Computed values

When H2O adsorbed on a full inhibitor layer of benzotriazole (bound by benzotriazole + OH* → C6H4N3* + H2O; 4.2 per nm²) on a-HfO2 with a surface OH coverage of 6.7 per nm² (1.19 nm² surface unit cell, gas-phase pressure of 10 Pa) is calculated with transition-state theory on r2SCAN+rVV10 (remark: this method missed its lab check on layers' densities and losses; one patch of a glass that a learned potential made), the lg θ_eq for molecular adsorption at 250 °C, with no reactions considered is -2.3.
We ran optB88-vdW//r2SCAN+rVV10 on the reaction Ru(tmm)(CO)3 → Ru(tmm)(CO)2* + CO* (Ru(tmm)(CO)3 = tricarbonyl(trimethylenemethane)ruthenium) at a full inhibitor layer of (dimethylamino)dimethyl(octyl)silane (bound by SiMe2(nOct)(NMe2) → SiC12H28N* + ½ H2; 1.9 per nm²), less one molecule per cell, on clean Ru(0001) (1.57 nm² periodic slab model) (remark: not checked against measurements; from a constrained structure, not a true saddle; the reference layer relaxed to a lower form; the top may be a constrained point on the way into the layer) and found that its TS energy relative to separated reactants is -0.02 eV and its ΔE_TS = E_TS(with inhibitor) − E_TS(without inhibitor), best site on each surface is 3.13 eV.
We ran r2SCAN+rVV10 on ZrCl4 adsorbed on a full inhibitor layer of butanethiol (bound by BuSH → C4H9S* + ½ H2; 6.1 per nm²), less one molecule per cell, on clean W(110) (1.48 nm² periodic slab model) (remark: it binds more strongly between the inhibitors; the reference layer relaxed to a lower form) and found that its nearest-neighbour distance from the molecule's Zr to inhibitor H is 3.36 angstrom, its z-position of the precursor Zr relative to the top heavy atom of the undisturbed layer is 1.4 angstrom and its sum of the Bader net atomic charges over the adsorbed molecule is -0.23 e.
When the reaction O-H* + Hf(OiPr)4 → O-Hf(OiPr)3* + iPrOH (Hf(OiPr)4 = tetraisopropoxohafnium) on O-terminated TiN(111) with 1 ML O on the sites of the next N layer and H on 1/3 of the O atoms (1.62 nm² surface unit cell, gas-phase pressure of 10 Pa) is calculated with transition-state theory on optB88-vdW//r2SCAN+rVV10 (remark: r2SCAN+rVV10 missed its lab check on sticking probabilities; a lower path may exist), the Arrhenius E_a of the reaction from the adsorbed state at 250 °C is 0.10 eV, the common logarithm of the forward reaction rate coefficient (per second, from the adsorbed state) at 250 °C is 11.5 and the log10 of the reactive sticking probability at 250 °C is 0.0.
We ran r2SCAN+rVV10 on the reaction RuO4 → RuO3(Cl)* + O* (insertion of its Ru=O into the surface's bond to Cl, with what it took from the surface in brackets, in which further bonds part too) on Cu(100), with half a layer of Cl in fourfold hollows (c(2×2)) (1.01 nm² cell) (remark: other bonds change too) and found that its product-state length of the newly formed Ru–Cl bond is 2.22 angstrom and its product-state length of the newly formed O–Cu bond is 1.98 angstrom.
We ran transition-state theory on HSE06-D3(BJ)//r2SCAN+rVV10 on the reaction RuCpEt(CO)2 → Ru(C5H5)Et(CO)* + CO (RuCpEt(CO)2 = dicarbonyl(cyclopentadienyl)(ethyl)ruthenium) at a full inhibitor layer of acetic acid (bound by AcOH + OH* → C2H3O2* + H2O; 3.4 per nm²) on a-SiO2 with a surface OH coverage of 4.1 per nm² (1.45 nm² surface unit cell, gas-phase pressure of 10 Pa) (remark: not checked against measurements; an unconfirmed saddle; one patch of a glass that a learned potential made; the slab has a lower form; with estimated vibrations) and found that its Arrhenius E_a of the reaction from the adsorbed state at 250 °C is 2.29 eV, its common logarithm of the forward reaction rate coefficient (per second, from the adsorbed state) at 250 °C is -8.9, its base-10 logarithm of the reverse rate coefficient in s⁻¹ at 250 °C is 10.4 and its log10 of the reactive sticking probability at 250 °C is -20.7.